Pt(111) (clean surface), C atom (in C6H18N3Si; bonded to 3 H and N; C-N 1.45 Å) of reacted SiH(NMe2)3 (split into C6H18N3Si (on Pt) and H (on Pt)), surface coverage 0.94 nm⁻²; PBEsol ΔSCF on r2SCAN+rVV10 geometries (remark: not checked against measurements; other products may be lower; the hole is probably overscreened in this small cell); core-level C 1s binding-energy shift (relative to C bonded to 3 H and N in gaseous SiH(NMe2)3, after adding the adsorbate-free surface's work function): 0.03 eV
Ru(0001) (clean surface), C atom (bonded to H and 2 C) of intact adsorbed Pt(MeCp)Me3, surface coverage 0.99 nm⁻²; PBEsol ΔSCF on r2SCAN+rVV10 geometries (remark: not checked against measurements; partly dissociated, with a bond stretched by over 18%; at best metastable, as a reacted form is lower); core-level C 1s binding-energy shift (relative to C bonded to H, 2 C and Pt in gaseous Pt(MeCp)Me3, 1.43, 1.43 and 2.33 Å from its heavy neighbours, after adding the adsorbate-free surface's work function): -1.28 eV
pristine (101) facet of anatase TiO$_2$, C atom (in C9H21O3Ti; bonded to 3 H and C; one of 6 alike) of the adsorbed product of the step Ti(OiPr)4 → Ti(OiPr)3* + OiPr*, surface coverage 0.86 nm⁻²; r2SCAN ΔSCF on r2SCAN+rVV10 geometries (remark: not checked against measurements; the product may have lower forms); core-level C 1s binding-energy shift (relative to C bonded to 3 H and C in gaseous Ti(OiPr)4): 0.16 eV; initial-state part of the C 1s shift (relative to C bonded to 3 H and C in gaseous Ti(OiPr)4): 1.23 eV; final-state (screening) part of the C 1s shift (relative to C bonded to 3 H and C in gaseous Ti(OiPr)4): -1.07 eV
hydroxylated α-cristobalite SiO$_2$(101) (single silanols, 4.9 OH/nm²), C atom (in C4H8O; bonded to 2 H and 2 C; one of 2 alike) of reacted butanal (turned into C4H9O2 (with OH from the slab, on Si)), surface coverage 0.61 nm⁻²; PBEsol ΔSCF on r2SCAN+rVV10 geometries (remark: not checked against measurements; other products may be lower); core-level C 1s binding-energy shift (relative to C bonded to 2 H and 2 C in gaseous butanal, a mean over 2 such atoms): -0.91 eV
SiO$_2$ (nitrided) on SiC (4H polytype, polar planes), C atom (bonded to 1 O at 1.47 Å and 3 Si at 1.93 to 1.98 Å; 2.5 Å from the defect's centre; 0.6 Å into the 4H-SiC from the interface at the C face (000-1) of 4H-SiC) at interstitial H (charge +1; 2.3 Å into the 4H-SiC from the interface at the C face (000-1) of 4H-SiC) in a stack; HSE06 ΔSCF (remark: atoms' shifts narrowly missed their lab check; one small model of the interface; not converged with the cell's size); core-level C 1s binding-energy shift (relative to the mean line inside the 4H-SiC without the defect): 2.96 eV
W(110) (clean surface), C atom (bonded to H and 2 C, and to 2 W of the surface; C-C 1.44 to 1.46 Å, C-surface W 2.54 to 2.62 Å) of intact adsorbed benzotriazole, surface coverage 0.88 nm⁻²; r2SCAN ΔSCF on r2SCAN+rVV10 geometries (remark: not checked against measurements); core-level C 1s binding-energy shift (relative to C bonded to H and 2 C in gaseous benzotriazole, 1.38 and 1.41 Å from its heavy neighbours, after adding the adsorbate-free surface's work function): -1.12 eV; initial-state part of the C 1s shift (relative to C bonded to H and 2 C in gaseous benzotriazole, 1.38 and 1.41 Å from its heavy neighbours, after adding the adsorbate-free surface's work function): 1.68 eV; final-state (screening) part of the C 1s shift (relative to C bonded to H and 2 C in gaseous benzotriazole, 1.38 and 1.41 Å from its heavy neighbours, after adding the adsorbate-free surface's work function): -2.80 eV
Cu(100) (clean surface), C atom (in C2H5Zn; bonded to 2 H, C and Zn) of the adsorbed product of the step ZnEt2 → ZnEt* + Et*, surface coverage 0.99 nm⁻²; r2SCAN ΔSCF on r2SCAN+rVV10 geometries (remark: not checked against measurements; the product may have lower forms); core-level C 1s binding-energy shift (relative to C bonded to 2 H, C and Zn in gaseous ZnEt2, after adding the adsorbate-free surface's work function): -1.76 eV; initial-state part of the C 1s shift (relative to C bonded to 2 H, C and Zn in gaseous ZnEt2, after adding the adsorbate-free surface's work function): 0.53 eV; final-state (screening) part of the C 1s shift (relative to C bonded to 2 H, C and Zn in gaseous ZnEt2, after adding the adsorbate-free surface's work function): -2.29 eV
bare Mo(110), C atom (in C5H4; bonded to H and 2 C, and to Mo of the surface; one of 2 alike) of the adsorbed product of the step C5H5* → C5H4* + H* (earlier: Cp is adsorbed alone), coverage 0.89 per nm²; RPBE ΔSCF on r2SCAN+rVV10 geometries (remark: not checked against measurements; the product may have lower forms); core-level C 1s binding-energy shift (relative to C bonded to H and 2 C in gaseous CpH, C-C 1.35 to 1.46 Å, after adding the adsorbate-free surface's work function): -1.18 eV
bare NiSi(010), in the setting Pnma, whose b is the shortest axis, C atom (bonded to 3 H and B, and to Ni of the surface) of intact adsorbed BMe3, coverage 0.89 per nm²; r2SCAN ΔSCF on r2SCAN+rVV10 geometries (remark: not checked against measurements; the thin slab distorts; the surface is metastable, as it has a lower form); core-level C 1s binding-energy shift (relative to C bonded to 3 H and B in gaseous BMe3, after adding the adsorbate-free surface's work function): -1.10 eV; initial-state part of the C 1s shift (relative to C bonded to 3 H and B in gaseous BMe3, after adding the adsorbate-free surface's work function): 1.68 eV; final-state (screening) part of the C 1s shift (relative to C bonded to 3 H and B in gaseous BMe3, after adding the adsorbate-free surface's work function): -2.78 eV
hydroxylated α-Al$_2$O$_3$(0001) slab carrying 15.3 bridging OH groups per square nanometer of surface, C atom (in a molecule with no bond to the surface; bonded to 3 H and C; one of 3 alike) of intact adsorbed (3-aminopropyl)triethoxysilane, surface coverage 0.73 nm⁻²; r2SCAN ΔSCF on r2SCAN+rVV10 geometries (remark: not checked against measurements); core-level C 1s binding-energy shift (relative to C bonded to 3 H and C in gaseous APTES): -0.26 eV; initial-state part of the C 1s shift (relative to C bonded to 3 H and C in gaseous APTES): 0.55 eV; final-state (screening) part of the C 1s shift (relative to C bonded to 3 H and C in gaseous APTES): -0.81 eV
4H-SiC, complex formed by silicon-site titanium and carbon-site fluorine ($\mathrm{Ti_{Si}}$–$\mathrm{F_{C}}$), 4H polytype, charge +3, on the C site with 4 Si at 1.88 to 1.90 Å and the Si site with 4 C at 1.88 to 1.89 Å, atom: C with 3 Si at 1.88 to 1.89 Å and 1 Ti at 1.96 Å, 2.0 Å from the defect; r2SCAN ΔSCF (remark: such values missed their lab check); core-level C 1s binding-energy shift (relative to the same site in the perfect crystal): 0.83 eV; core-level C 1s binding-energy shift (relative to the mean over C's sites in the perfect crystal): 0.80 eV; initial-state part of the C 1s shift (relative to the same site in the perfect crystal): 1.03 eV; final-state (screening) part of the C 1s shift (relative to the same site in the perfect crystal): -0.20 eV
bare cubic TaN(100), distorted, C atom (bonded to H, N and 2 C; one of 2 alike) of intact adsorbed SiH3(NiPr2), coverage 0.65 per nm²; RPBE ΔSCF on r2SCAN+rVV10 geometries (remark: not checked against measurements; the thin slab distorts; the surface is metastable, as it has a lower form; the slab is probably too thin, so it may be 0.4 eV off; at best metastable, as a reacted form is lower; the hole is probably overscreened in this small cell); core-level C 1s binding-energy shift (relative to C bonded to H, N and 2 C in gaseous SiH3(NiPr2), after adding the adsorbate-free surface's work function): -1.52 eV
Ir(111) (clean surface), C atom (in C5H5Mg; bonded to H, 2 C and Mg; one of 5 alike) of reacted MgCp2 (split into C5H5Mg (on Ir) and C5H5 (on Ir)), surface coverage 0.98 nm⁻²; RPBE ΔSCF on r2SCAN+rVV10 geometries (remark: not checked against measurements; other products may be lower; a charge-transfer final state, so the main line may lie higher); core-level C 1s binding-energy shift (relative to C bonded to H, 2 C and Mg in gaseous MgCp2, after adding the adsorbate-free surface's work function): -0.45 eV
clean m-HfO$_2$($\bar{1}$11), C atom (in C3H10NSi; bonded to 3 H and Si; one of 3 alike) of reacted SiMe3(NHSiMe3) (split into C3H9Si (on O) and C3H10NSi (on Hf)), surface coverage 0.76 nm⁻²; r2SCAN ΔSCF on r2SCAN+rVV10 geometries (remark: not checked against measurements; other products may be lower); core-level C 1s binding-energy shift (relative to C bonded to 3 H and Si in gaseous SiMe3(NHSiMe3)): -0.45 eV; initial-state part of the C 1s shift (relative to C bonded to 3 H and Si in gaseous SiMe3(NHSiMe3)): 0.41 eV
bare Ge(100), with buckled dimers (p(2×2)), C atom (bonded to H, N and 2 C; one of 2 alike) of intact adsorbed SiH3(NiPr2), coverage 0.78 per nm²; PBEsol ΔSCF on r2SCAN+rVV10 geometries (remark: not checked against measurements); core-level C 1s binding-energy shift (relative to C bonded to H, N and 2 C in gaseous SiH3(NiPr2)): -0.42 eV
diamond (C), complex formed by a substitutional aluminum dopant and a substitutional aluminum dopant ($\mathrm{Al_{C}}$–$\mathrm{Al_{C}}$), charge 0, atom: C with 3 C at 1.51 to 1.52 Å and 1 Al at 1.84 Å, 1.8 Å from the defect; r2SCAN ΔSCF (remark: such values missed their lab check; one k-point can split like atoms by about 0.3 eV); core-level C 1s binding-energy shift (relative to the perfect crystal): -2.45 eV; initial-state part of the C 1s shift (relative to the perfect crystal): -2.52 eV; final-state (screening) part of the C 1s shift (relative to the perfect crystal): 0.07 eV
Si$_{0.5}$Ge$_{0.5}$(100) with all dimers as OH–Si–Ge–H, alternating in orientation along the row, C atom (in C2H6Al; bonded to 3 H and Al; one of 2 alike) of reacted AlMe3 (split into C2H7AlO (with OH from the slab, with no bond to the surface) and CH3 (on Si)), surface coverage 0.82 nm⁻²; PBEsol ΔSCF on r2SCAN+rVV10 geometries (remark: not checked against measurements; one random arrangement of the alloy; other products may be lower); core-level C 1s binding-energy shift (relative to C bonded to 3 H and Al in gaseous AlMe3): -1.32 eV
clean (10$\bar{1}$0)-oriented AlN surface, C atom (in C10H24N3W; bonded to N and 3 C; one of 2 alike) of reacted W(NtBu)2(NMe2)2 (split into C10H24N3W (on Al and N) and C2H6N (on Al)), surface coverage 0.59 nm⁻²; HSE06 ΔSCF on r2SCAN+rVV10 geometries (remark: not checked against measurements; other products may be lower); core-level C 1s binding-energy shift (relative to C bonded to N and 3 C in gaseous W(NtBu)2(NMe2)2): 0.22 eV
bare (0001) β-Si$_3$N$_4$, C atom (in C11H22HfN3; bonded to 3 H and N; one of 6 alike) of reacted HfCp(NMe2)3 (split into C11H22HfN3 (on N and Si) and H (on N)), surface coverage 0.67 nm⁻²; PBEsol ΔSCF on r2SCAN+rVV10 geometries (remark: not checked against measurements; the surface is metastable, as it has a lower form; other products may be lower); core-level C 1s binding-energy shift (relative to C bonded to 3 H and N in gaseous HfCp(NMe2)3): 0.21 eV
hydroxylated monoclinic ZrO2(-111), with 4.5 bridging OH per nm², C atom (in C7H11NZr; bonded to H, 2 C and Zr; one of 5 alike) of the adsorbed product of the step O-H* + O-Zr(C5H5)(NMe2)2* → (O)2Zr(C5H5)(NMe2)* + HNMe2 (earlier: ZrCp(NMe2)3 binds at O-H and loses NMe2 as HNMe2), coverage 0.75 per nm²; r2SCAN ΔSCF on r2SCAN+rVV10 geometries (remark: not checked against measurements; the product may have lower forms); core-level C 1s binding-energy shift (relative to C bonded to H, 2 C and Zr in gaseous ZrCp(NMe2)3): -0.82 eV; initial-state part of the C 1s shift (relative to C bonded to H, 2 C and Zr in gaseous ZrCp(NMe2)3): 0.05 eV; final-state (screening) part of the C 1s shift (relative to C bonded to H, 2 C and Zr in gaseous ZrCp(NMe2)3): -0.87 eV
Si(100)-(2×1) with every dimer capped by one OH and one H, the OH groups aligned on one side of the row, C atom (in C4H12O4Ti; bonded to 3 H and O; C-O 1.40 Å; one of 3 alike) of reacted Ti(OMe)4 (turned into C4H13O5Ti (with OH from the slab, on Si)), surface coverage 0.85 nm⁻²; r2SCAN ΔSCF on r2SCAN+rVV10 geometries (remark: not checked against measurements; the surface is metastable, as it has a lower form; other products may be lower); core-level C 1s binding-energy shift (relative to C bonded to 3 H and O in gaseous Ti(OMe)4): -0.62 eV; initial-state part of the C 1s shift (relative to C bonded to 3 H and O in gaseous Ti(OMe)4): 0.51 eV; final-state (screening) part of the C 1s shift (relative to C bonded to 3 H and O in gaseous Ti(OMe)4): -1.13 eV
Rh(111) (clean surface), C atom (in C4CrO4; bonded to O and Cr) of reacted Cr(CO)6 (split into C4CrO4 (on Rh) and 2 × CO (on Rh)), surface coverage 1.01 nm⁻²; PBEsol ΔSCF on r2SCAN+rVV10 geometries (remark: not checked against measurements; other products may be lower); core-level C 1s binding-energy shift (relative to C bonded to O and Cr in gaseous Cr(CO)6, after adding the adsorbate-free surface's work function): -2.93 eV
bare MgO(100), C atom (bonded to O and 2 C, and to O of the surface) of intact adsorbed hexafluoroacetylacetone (enol), coverage 0.71 per nm²; PBEsol ΔSCF on r2SCAN+rVV10 geometries (remark: not checked against measurements; at best metastable, as a reacted form is lower; a bond of the surface opens); core-level C 1s binding-energy shift (relative to C bonded to O and 2 C in gaseous Hhfac, 1.23, 1.43 and 1.54 Å from its heavy neighbours): -1.32 eV
clean (100)-oriented TiN surface, C atom (bonded to H and 2 C, and to Ti of the surface; C-C 1.36 to 1.48 Å, C-surface Ti 2.74 Å; one of 2 alike) of intact adsorbed pyridine, surface coverage 0.86 nm⁻²; r2SCAN ΔSCF on r2SCAN+rVV10 geometries (remark: not checked against measurements); core-level C 1s binding-energy shift (relative to C bonded to H and 2 C in gaseous pyridine, the lower in binding energy of 2 such, after adding the adsorbate-free surface's work function): -3.53 eV; initial-state part of the C 1s shift (relative to C bonded to H and 2 C in gaseous pyridine, the lower in binding energy of 2 such, after adding the adsorbate-free surface's work function): -0.79 eV; final-state (screening) part of the C 1s shift (relative to C bonded to H and 2 C in gaseous pyridine, the lower in binding energy of 2 such, after adding the adsorbate-free surface's work function): -2.74 eV